{"compound": "MoSi2", "space_group": "I4/mmm", "system": "C11b structure, in compression along [100], other stresses relaxed", "method": "RPBE", "compressive load per unit instantaneous area at 0.8% axial shortening [GPa]": 2.84, "compressive load per unit instantaneous area at 2% axial shortening [GPa]": 7.20, "compressive load per unit instantaneous area at 4% axial shortening [GPa]": 14.8, "compressive load per unit instantaneous area at 6% axial shortening [GPa]": 22.9, "compressive load per unit instantaneous area at 8% axial shortening [GPa]": 30.8, "compressive load per unit instantaneous area at 10% axial shortening [GPa]": 38.3}